trigonal MoSeTe3Ti [P3m1, trigonal], neutral titanium monovacancy (V_Ti) (site 2 of 2), 36-atom simulation cell / TM / density of states within about 0.4 eV of the Fermi level: 0.459 states/eV per atom
orthorhombic SiTi3 [Cmcm, orthorhombic] / DFT-r2SCAN (remark: doubtful: the cell's symmetry or starting geometry may have kept it from a lower structure) / density of states within about 0.4 eV of the Fermi level: 0.908 states/eV per atom
trigonal NbS [P3m1, trigonal], substitutional silicon on the niobium site (Si_Nb), 1 in every 18 substituted / DFT-r2SCAN / density of states within about 0.4 eV of the Fermi level: 0.576 states/eV per atom
CaAg6Al6 [C2/m], Cd substituting for Ag (site 3 of 3), 1 in 12 / DFT-PBEsol / density of states within about 0.4 eV of the Fermi level: 0.297 states/eV per atom
orthorhombic Ba2Ga3Sn [Pmm2, orthorhombic], neutral barium monovacancy (V_Ba) (next to 10 Ga and 2 Sn), 24-atom simulation cell / DFT-HSE06 / density of states within about 0.4 eV of the Fermi level: 0.325 states/eV per atom
orthorhombic Ca3Zn [Cmcm, orthorhombic], substitutional hafnium on the calcium site (Hf_Ca) (6-fold site), 1 in every 18 substituted / optB88-vdW / density of states within about 0.4 eV of the Fermi level: 1.105 states/eV per atom
tetragonal IrRuSi2Sr [I-4m2, tetragonal], substitutional platinum on the ruthenium site (Pt_Ru), 1 in every 5 substituted / DFT-r2SCAN / density of states within about 0.4 eV of the Fermi level: 0.327 states/eV per atom
Sr4Zn3Ge [Pmm2] / r2SCAN+D3(BJ)-ATM / density of states within about 0.4 eV of the Fermi level: 0.692 states/eV per atom
monoclinic HfN4NbZr2 [P2/m, monoclinic], substitutional chlorine on the nitrogen site (Cl_N) (next to 2 Hf, 1 Nb and 3 Zr), 1 in every 16 substituted / DFT-PBEsol / density of states within about 0.4 eV of the Fermi level: 0.358 states/eV per atom
Nb12Al3Sn [Pmmm], neutral Al vacancy (site 1 of 2), 32-atom cell / r2SCAN+SOC / density of states within about 0.4 eV of the Fermi level: 1.121 states/eV per atom
HfTaS2Se2 [P3m1] / rVV10 / density of states within about 0.4 eV of the Fermi level: 0.371 states/eV per atom
trigonal CuO6SrTe [P312, trigonal], neutral interstitial strontium (Sr_i), 27-atom simulation cell / MVS / density of states within about 0.4 eV of the Fermi level: 0.137 states/eV per atom / spin polarisation near the Fermi level: 59.86 % / net spin moment of the cell: 5.001 μB / largest spin moment on one atom: 0.925 μB
orthorhombic Ca2Ga4Pd3Pt [C222, orthorhombic], substitutional cadmium on the gallium site (Cd_Ga) (site 2 of 3), 1 in every 12 substituted / DFT-HSE06 / density of states within about 0.4 eV of the Fermi level: 0.367 states/eV per atom
PdPtCo2Ge2 [P4mm], neutral Co-on-Pt antisite, 24-atom cell / r2SCAN+rVV10 / density of states within about 0.4 eV of the Fermi level: 0.540 states/eV per atom / spin polarisation near the Fermi level: -57.27 % / net spin moment of the cell: 8.14 μB / largest spin moment on one atom: 1.490 μB
FeSi-type AlPt, substitutional cobalt on the aluminum site (Co_Al), 1 in every 16 substituted / DFT-PBEsol / density of states within about 0.4 eV of the Fermi level: 0.358 states/eV per atom / spin polarisation near the Fermi level: -18.53 % / net spin moment of the cell: 2.691 μB / largest spin moment on one atom: 1.881 μB
cubic AlCoRu [F-43m, cubic], neutral ruthenium monovacancy (V_Ru), 24-atom simulation cell / DFT-PBEsol / density of states within about 0.4 eV of the Fermi level: 1.164 states/eV per atom / spin polarisation near the Fermi level: 2.77 % / net spin moment of the cell: 3.67 μB / largest spin moment on one atom: 1.376 μB
monoclinic C6Nb3V2W [Pm, monoclinic], substitutional tantalum on the niobium site (Ta_Nb) (site 3 of 3), 1 in every 6 substituted / r2SCAN+SOC / density of states within about 0.4 eV of the Fermi level: 0.417 states/eV per atom
monoclinic CeIn8Pd2 [C2/m, monoclinic] / HSE12s / density of states within about 0.4 eV of the Fermi level: 0.459 states/eV per atom
hexagonal Ga2Mg6Pt [P-62m, hexagonal] / PBEsol+SOC / density of states within about 0.4 eV of the Fermi level: 0.354 states/eV per atom
YScSe2 [P-3m1], neutral Sc-on-Se antisite, 36-atom cell / DFT-PBEsol / density of states within about 0.4 eV of the Fermi level: 0.704 states/eV per atom
hexagonal OZr3 [P6322, hexagonal], substitutional hydrogen on the oxygen site (H_O), 1 in every 6 substituted / DFT-r2SCAN / density of states within about 0.4 eV of the Fermi level: 0.669 states/eV per atom
orthorhombic Al9Cr16Si2 [Imm2, orthorhombic], intermediate pair / DFT-HSE06 / density of states within about 0.4 eV of the Fermi level: 0.441 states/eV per atom
orthorhombic BCoNi [Fdd2, orthorhombic] / DFT-r2SCAN / density of states within about 0.4 eV of the Fermi level: 0.796 states/eV per atom
Pd5AuAg2 [Pbam], neutral Ag vacancy, 32-atom cell / MS-PBEl / density of states within about 0.4 eV of the Fermi level: 0.912 states/eV per atom